BaCaTe4 (P4/nbm) was studied in a search for surface states (r2SCAN+rVV10) (remark: may differ on a face or cut of like energy; a narrow gap among heavy atoms, without spin-orbit coupling), where its surface band gap (semilocal DFT) equals 0.44 eV.

Within a search for surface states (r2SCAN), Mg2SiO4 (Fd-3m) is found to have a surface band gap (semilocal DFT) of 3.78 eV.

Within a search for surface states (r2SCAN), Sn3GeO8 (Immm) (remark: may differ on a face or cut of like energy) is found to have a surface band gap (semilocal DFT) of 1.49 eV.

Within a search for surface states (r2SCAN+rVV10), MgGeAs2 (I-42d) (remark: may differ on a face or cut of like energy) is found to have a surface band gap (semilocal DFT) of 0.86 eV.